Calculated properties

compound	space group	system	theory	mean nearest-neighbour distance [Å]	thickness between the outermost atoms [Å]	mean interlayer d-spacing [Å]
AlBCO	P3m1	sheet, 3 layers	rev-vdW-DF2	1.712	14.05	5.626